Simulation summary

amorphous SiO2 with 4.1 OH per nm², reaction C3H9Si* + H2 → C3H10Si + H* at a full inhibitor layer of (dimethylamino)trimethylsilane (bound by SiMe3(NMe2) + H* → SiC3H9* + C2H7N; 2.8 per nm²), 1.45 nm² cell by r2SCAN+rVV10 (remark: one patch of a glass that a learned potential made; the slab has a lower form) => qB(reacting O, TS) from Bader charge analysis -1.55 e, qB(reacting Si, TS) from Bader charge analysis 2.95 e